Calculated properties

| Compound | Symmetry | Case | Functional | Calculated bandgap [eV] |
|---|---|---|---|---|
| ZrTiPd2 | P4/mmm | (110) surface, 6.5 Å film | r²SCAN | 0.00 |
| trigonal NaLiV2S4 | P-3m1 | - | HSE12 | 0.94 |
| LaY5Bi6 | C2/m | (010) surface, 6.7 Å film | GGA-PBEsol | 0.00 |
| trigonal PtB | P-3m1 | (10-10)-oriented surface, 10.6-Å-thick slab | HSE | 0.00 |
| monoclinic NbV2Ga2 | C2/m | (001)-oriented surface, 4.8-Å-thick slab | r²SCAN | 0.00 |
| tetragonal Y4ScCu5 | P4/mmm | - | HSE12 | 0.00 |
| trigonal Fe7GaAl4 | P-3m1 | - | r²SCAN | 0.00 |
| TaAs2 | - | film, in (101) orientation,, ≈10 Å thick, As → Ge substitution at the outermost As sites | HSE | 0.00 |